When La2Ni3IrSi4 (space group P4mm) is calculated with DFT-r2SCAN, the bulk modulus is 138 GPa.